DFT results

LAK on r²SCAN geometries predicts that an In atom (with a share of the trapped electrons; neighbours O at 2.05, 2.13, 2.23 and 2.33 Å; nearest metal In at 2.72 Å; 5.37 Å from the defect) at interstitial H (charge -1; as a hydroxyl; nearest metals Zn at 2.5 Å, Zn at 2.6 Å, Ga at 2.7 Å, In at 2.8 Å and Ga at 3.0 Å) in amorphous indium gallium zinc oxide with an atomic ratio of In:Ga:Zn = 2:1:1 (remark: such values missed their lab check, which had only other elements; a learned potential made the glass; the structure isn't a minimum in HSE06; metals trap two of the electrons, and in HSE06 such forms are almost never as stable as charge +1; includes a lasting rearrangement of the glass) has a quadrupole coupling C_Q of ¹¹⁵In of -215 MHz and a field-gradient asymmetry η of 0.70.
r2SCAN gives an In atom (bonded to 6 O; 3.89 Å from the defect) at interstitial H (charge -1; as a hydroxyl; nearest metals Zn at 2.5 Å, Ga at 2.5 Å, In at 2.7 Å, Ga at 2.8 Å and Ga at 2.8 Å) in amorphous indium gallium zinc oxide with an atomic ratio of In:Ga:Zn = 2:2:1 (remark: such values missed their lab check, which had only other elements; a learned potential made the glass; metals trap two of the electrons, and in HSE06 such forms are almost never as stable as charge +1) a quadrupole coupling C_Q of ¹¹⁵In of 151 MHz and a field-gradient asymmetry η of 0.69.
HSE06 on r²SCAN geometries gives an In atom (bonded to 5 O at 2.09 to 2.41 Å) in amorphous In₂O₃ (a-In₂O₃) (defect-free, quenched sample 2) (remark: such values missed their lab check, which had only other elements; a learned potential made the glass; the sign means little, as η is near 1) a quadrupole coupling C_Q of ¹¹⁵In of 170 MHz.
LAK on r²SCAN geometries predicts that an In atom (neighbours O at 2.03, 2.12, 2.14, 2.16, 2.26 and 2.59 Å; nearest metal Ga at 3.24 Å; 2.59 Å from the defect) at interstitial H (charge +1; as a hydroxyl; nearest metals In at 2.5 Å, Ga at 2.5 Å, In at 2.6 Å, Ga at 3.0 Å and Ga at 3.0 Å) in amorphous indium gallium zinc oxide with an atomic ratio of In:Ga:Zn = 1:2:1 (remark: such values missed their lab check, which had only other elements; a learned potential made the glass; includes a lasting rearrangement of the glass) has a quadrupole coupling C_Q of ¹¹⁵In of -273 MHz and a field-gradient asymmetry η of 0.55.
r2SCAN predicts that an In atom (bonded to 6 O at 2.12 to 2.57 Å) in amorphous In-Zn oxide (In:Zn = 1:1) (defect-free, quenched sample 3) (remark: such values missed their lab check, which had only other elements; a learned potential made the glass) has a quadrupole coupling C_Q of ¹¹⁵In of -218 MHz and a field-gradient asymmetry η of 0.84.
r2SCAN predicts that an In atom (bonded to 5 O; 2.18 Å from the defect) at an O vacancy holding one H (charge +1; as H on metal; the missing O was bonded to 2 In, 1 Ga and 1 Zn; nearest metals Ga at 1.6 Å, Zn at 2.0 Å, In at 2.2 Å, In at 2.6 Å and Zn at 3.3 Å) in amorphous InGaZnO₄ cooled from the melt at 3 K/ps (remark: such values missed their lab check, which had only other elements; a learned potential made the glass) has a quadrupole coupling C_Q of ¹¹⁵In of 212 MHz and a field-gradient asymmetry η of 0.64.
HSE06 on r²SCAN geometries gives an In atom (with a share of the trapped electrons; neighbours O at 2.08, 2.22, 2.26 and 2.29 Å; nearest metal In at 2.88 Å; 1.91 Å from the defect) at an O vacancy (charge 0; the missing O was bonded to 3 In and 1 Ga; nearest metals In at 1.9 Å, In at 2.2 Å, In at 2.5 Å, Ga at 3.1 Å and Ga at 3.5 Å) in amorphous ternary oxide containing indium and gallium in a mole ratio of 3 to 1 (remark: such values missed their lab check, which had only other elements; a learned potential made the glass; it may ionize in a larger cell; includes a lasting rearrangement of the glass; the sign means little, as η is near 1) a quadrupole coupling C_Q of ¹¹⁵In of -229 MHz and a field-gradient asymmetry η of 0.92.
HSE06 on r²SCAN geometries gives an In atom (bonded to 5 O at 2.06 to 2.30 Å) in amorphous In-Ga oxide (In:Ga = 1:1) (defect-free, quenched sample 2) (remark: such values missed their lab check, which had only other elements; a learned potential made the glass) a quadrupole coupling C_Q of ¹¹⁵In of -326 MHz.
r2SCAN gives an In atom (bonded to 6 O; 3.82 Å from the defect) at interstitial H (charge -1; as H on metal; nearest metals Zn at 1.8 Å, In at 1.8 Å, Zn at 3.0 Å, Ga at 3.0 Å and In at 3.0 Å) in amorphous indium gallium zinc oxide with an atomic ratio of In:Ga:Zn = 2:1:2 (remark: such values missed their lab check, which had only other elements; a learned potential made the glass; usually not the lowest form at this charge; includes a lasting rearrangement of the glass) a quadrupole coupling C_Q of ¹¹⁵In of 185 MHz and a field-gradient asymmetry η of 0.70.
HSE06 on r²SCAN geometries gives an In atom (bonded to 6 O at 2.08 to 2.43 Å) in amorphous indium gallium zinc oxide with an atomic ratio of In:Ga:Zn = 2:1:3 (defect-free, quenched sample 1) (remark: such values missed their lab check, which had only other elements; a learned potential made the glass) a quadrupole coupling C_Q of ¹¹⁵In of -227 MHz.
r²SCAN with semicore states predicts that an In atom (bonded to 5 O at 2.01 to 2.22 Å) in amorphous indium gallium zinc oxide with an atomic ratio of In:Ga:Zn = 3:1:2 (defect-free, quenched sample 2) (remark: such values missed their lab check, which had only other elements; a learned potential made the glass) has a quadrupole coupling C_Q of ¹¹⁵In of -276 MHz.
HSE06 on r²SCAN geometries gives an In atom (bonded to 5 O; to 6 O without the defect; 2.90 Å from the defect) at interstitial H (charge -1; as H on metal; nearest metals In at 1.8 Å, In at 2.1 Å, In at 2.9 Å, In at 2.9 Å and In at 3.2 Å) in amorphous indium gallium zinc oxide with an atomic ratio of In:Ga:Zn = 10:1:1 (remark: such values missed their lab check, which had only other elements; a learned potential made the glass; usually not the lowest form at this charge) a quadrupole coupling C_Q of ¹¹⁵In of -314 MHz.